Simulation summary

## Pt$_3$Pd$_5$W (Imm2, #44)
LDA results
remark: doubtful: it includes the strain energy of another functional's geometry
excess enthalpy over a mechanical mixture of I4/mmm WPt$_8$ and I4/mmm WPd$_8$: -26.27 meV atom⁻¹